Formula & Symmetry & Case & Method & Remark & Result \\
\hline
ordered SrMg$_2$Sn$_{0.5}$Ge$_{1.5}$ & C222, orthorhombic & Na$_{\mathrm{Sr}}$ center, on 1 of 6 sublattice sites & r2SCAN+SOC & - & DOS within ~0.4 eV of E$_F$ 0.243 states/eV per atom \\
Mg$_3$Zn$_8$Al & R3m, rhombohedral & Ca$_{\mathrm{Mg}}$ center (next to 1 Al, 3 Mg and 12 Zn), 8.33% Ca substitution & HSE06 hybrid DFT & doubtful & DOS within ~0.4 eV of E$_F$ 0.252 states/eV per atom \\
In$_4$NPAs$_2$ & P-42m, tetragonal & Ge$_{\mathrm{As}}$ center, on 1 of 8 sublattice sites & DFT-LDA & - & DOS within ~0.4 eV of E$_F$ 0.193 states/eV per atom \\
IrCuAl$_2$ & Cmme, orthorhombic & - & MS-B86bl & - & DOS within ~0.4 eV of E$_F$ 0.086 states/eV per atom \\
HfCu$_2$Al & P6$_3$/mmc, hexagonal & Si$_{\mathrm{Al}}$ center, on 1 of 8 sublattice sites & r2SCAN meta-GGA & - & DOS within ~0.4 eV of E$_F$ 0.324 states/eV per atom \\
Hf2Ge & I4/mcm & - & r2SCAN+SOC & - & DOS within ~0.4 eV of E$_F$ 0.380 states/eV per atom \\
ordered Hf$_{0.75}$Zr$_{0.25}$S$_{1.25}$Te$_{0.75}$ & P3m1, trigonal & Bi$_{\mathrm{Te}}$ center (site 3 of 3), on 1 of 12 sublattice sites & HSE06+D3(BJ) & - & DOS within ~0.4 eV of E$_F$ 0.166 states/eV per atom \\
Co2AuTe4 & I41/amd & neutral Te-on-Au antisite, 28-atom cell & GGA-PBEsol & - & DOS within ~0.4 eV of E$_F$ 0.453 states/eV per atom \\
MnGe2 & I4/mcm & - & vdW-DF2 & - & DOS within ~0.4 eV of E$_F$ 0.733 states/eV per atom; near-E$_F$ spin polarization 17.15 %; largest local magnetic moment (spin contribution) 1.292 μ_B \\
Sc$_5$Ge$_3$ & Fmmm, orthorhombic & H$_{\mathrm{i}}$ (q = 0) center, simulation box of 32 atoms & r2SCAN meta-GGA & - & DOS within ~0.4 eV of E$_F$ 0.913 states/eV per atom \\
V$_6$GaPd & Pm-3, cubic & - & r2SCAN meta-GGA & - & DOS within ~0.4 eV of E$_F$ 1.283 states/eV per atom \\
SrZnSb2 & P4/nmm & neutral Sb vacancy (8-fold site), 32-atom cell & HSE06 hybrid DFT & - & DOS within ~0.4 eV of E$_F$ 0.167 states/eV per atom \\
ordered Hf$_{0.5}$Ti$_{0.5}$N & R-3m, rhombohedral & Se$_{\mathrm{N}}$ center, on 1 of 14 sublattice sites & OFR2 & - & DOS within ~0.4 eV of E$_F$ 0.417 states/eV per atom \\
MgPd$_5$Ga$_2$ & I4/mmm, tetragonal & v$_{\mathrm{Pd}}$ (q = 0) center (next to 4 Ga, 2 Mg and 6 Pd), simulation box of 32 atoms & GGA-PBEsol & - & DOS within ~0.4 eV of E$_F$ 0.287 states/eV per atom \\
Fe$_5$Al$_3$B$_2$ & P4/mbm, tetragonal & - & r2SCAN meta-GGA & - & DOS within ~0.4 eV of E$_F$ 0.616 states/eV per atom; near-E$_F$ spin polarization -24.63 %; largest local magnetic moment (spin contribution) 1.761 μ_B \\
Ta$_7$MoSi$_4$ & Imma, orthorhombic & far configuration & r2SCAN+SOC & - & DOS within ~0.4 eV of E$_F$ 0.544 states/eV per atom; E$_{int}$ of the pair (< 0 for attraction) -0.022 eV \\
LiUFe$_4$P$_4$ & Cmmm, orthorhombic & - & r2SCAN+rVV10 & - & DOS within ~0.4 eV of E$_F$ 0.662 states/eV per atom \\
PdTe2 & P-3m1 & N substituting for Te, 1 in 18 & DFT-LDA & - & DOS within ~0.4 eV of E$_F$ 0.503 states/eV per atom \\
TiPt4Pd3Si8 & Pm & Ru substituting for Pt (site 3 of 4), 1 in 8 & TM & - & DOS within ~0.4 eV of E$_F$ 0.386 states/eV per atom \\
2H-TaSe2 & P63/mmc & Zr substituting for Ta, 7.14% Zr & rVV10 & doubtful: the cells may differ in a second way, such as a distortion that only some of them made, so their differences needn't come from the stated change & DOS within ~0.4 eV of E$_F$ 0.654 states/eV per atom \\
La$_8$Sn$_5$P & I-4, tetragonal & Sb$_{\mathrm{Sn}}$ center (site 1 of 2), on 1 of 10 sublattice sites & r2SCAN meta-GGA & - & DOS within ~0.4 eV of E$_F$ 0.697 states/eV per atom \\
ordered Mg$_{0.5}$Cd$_{0.5}$Sn$_4$Te$_5$ & P4/m, tetragonal & - & DFT-LDA & doubtful & DOS within ~0.4 eV of E$_F$ 0.143 states/eV per atom \\
Mg3RhPd2Ga3 & P-62m & Cd substituting for Mg, 1 in 9 & r2SCAN meta-GGA & - & DOS within ~0.4 eV of E$_F$ 0.381 states/eV per atom \\
Mo$_2$Rh$_5$Co & Amm2, orthorhombic & - & optPBE-vdW & - & DOS within ~0.4 eV of E$_F$ 0.857 states/eV per atom; near-E$_F$ spin polarization 0.11 %; largest local magnetic moment (spin contribution) 0.882 μ_B \\